MnGa [No. 166], lead at the gallium position (site 2 of 3), substitution level 1/13 / r2SCAN / lattice parameter a 12.86 Å / cell length c 8.033 Å / average nearest-neighbor distance at the 13-coordinate dopant site 2.956 Å / per-atom volume change ΔV/V$_0$ 3.980 %
Ru$_2$Co$_2$CuAl$_5$(101) [No. 123], 11.6 Å slab / HSE06 (remark: doubtful) / spin polarization P close to the Fermi level -1.57 %
BaSr$_2$FeSn$_2$O$_9$ [No. 164] / r2SCAN / E$_f$ -2.35 eV/atom
K2NiF4-type Ca$_2$SiO$_4$, nickel at the calcium position, 25% Ni doping / PBEsol+DMFT / highest long-lived on-site d-electron moment in the paramagnetic (PM) phase 1.894 Bohr magnetons / largest instantaneous d-electron local moment 1.925 Bohr magnetons
Ag2SnTe3 [Cmc21], (110) surface, 13.5 Å film / HSE06 / surface energy per unit area 0.22 J m⁻²
ZrFeZn4 [F-43m], Cr substituting for Fe, 1 in 4 / r2SCAN / lattice parameter a 7.098 Å / average nearest-neighbor distance at the 16-coordinate dopant site 2.982 Å / per-atom volume change ΔV/V$_0$ 5.120 %
MoVS3Te [P3m1] / r2SCAN+rVV10 (remark: doubtful: it includes the strain energy of another functional's geometry) / E$_f$ -0.85 eV/atom
SnGePbSi$_5$ [No. 8] / r2SCAN / lattice parameter a 8.137 Å / b-axis length 8.211 Å / cell length c 5.793 Å
Sc2In2GaN5 [R3m] / PBEsol / E$_f$ -0.79 eV/atom
MnAu$_2$Zn(110) [No. 225], 8.9 Å slab / WC / near-Fermi-level density of states (DOS, window half-width ≈ 0.2 eV) 0.481 states/eV per atom / largest on-site spin moment 4.117 Bohr magnetons
InAu2Bi [Cm] / PBEsol / volume 23.8 Å3/atom
monoclinic LaTaO$_4$ / HSE06 / E$_f$ -3.36 eV/atom
ZrCu2Zn10 [P-1], Au substituting for Zn (10-fold site), 1 in 20 / LDA (remark: doubtful: it includes the strain energy of another functional's geometry) / substitutional energy -0.03 eV
Mn$_2$RuZnN [No. 123], cobalt at the zinc position, substitution level 1/8 / PBEsol / near-Fermi-level density of states (DOS, window half-width ≈ 0.4 eV) 0.721 states/eV per atom / spin polarization P close to the Fermi level -4.29 % / M$_{tot}$ per cell 1.156 Bohr magnetons / largest on-site spin moment 2.154 Bohr magnetons
CoAl5 [P-3m1] / AM05+SOC / near-Fermi-level density of states (DOS, window half-width ≈ 0.4 eV) 0.519 states/eV per atom / largest on-site spin moment 0.529 Bohr magnetons / max. abs. orbital moment on a single atom 0.018 Bohr magnetons
NbWMo$_2$Si$_8$ [No. 139], neutral silicon on the molybdenum site, cell size N$_{atoms}$ = 24 / r2SCAN / average nearest-neighbor outward relaxation at the defect site 0.049 Å / maximum host-atom displacement 0.059 Å
LaCo$_2$Ga$_5$(010) [No. 71], 10.2 Å slab / HSE03 (remark: doubtful: it includes the strain energy of another functional's geometry) / surface energy per unit area 1.33 J m⁻²
Co$_9$B$_2$Si$_4$ [No. 121] / PBEsol / near-Fermi-level density of states (DOS, window half-width ≈ 0.4 eV) 0.842 states/eV per atom / spin polarization P close to the Fermi level -10.89 % / largest on-site spin moment 0.287 Bohr magnetons
alpha-TeVO$_4$ [No. 14], tantalum at the vanadium position, substitution level 1/8 / PBEsol / calculated HOMO-LUMO gap 0.000 eV
Pd2AuGa2 [P4/mbm], Cu substituting for Au, 1 in 6 / PBEsol / substitutional energy 0.42 eV
ZrTi3NbN5 [R3m], neutral N vacancy (site 2 of 5), 40-atom cell / r2SCAN / near-Fermi-level density of states (DOS, window half-width ≈ 0.4 eV) 0.401 states/eV per atom
CaCo$_2$SiGe [No. 107] / LDA / near-Fermi-level density of states (DOS, window half-width ≈ 0.4 eV) 0.550 states/eV per atom
InAl$_3$As$_4$ [No. 156], neutral aluminum vacancy (site 3 of 3), 32-atom host supercell, chemical potentials taken from the elemental phases / PBEsol+D3 (remark: doubtful: it includes the strain energy of another functional's geometry) / formation enthalpy 3.90 eV
In$_2$Al$_3$P$_3$Sb$_2$ [No. 160], cadmium at the indium position (next to 1 P and 3 Sb), substitution level 1/8 / r2SCAN+D3(BJ)-ATM (remark: doubtful: the moment doesn't fit the electron count, so bands are partly filled on this k-mesh) / M$_{tot}$ per cell 0.554 Bohr magnetons / largest on-site spin moment 0.077 Bohr magnetons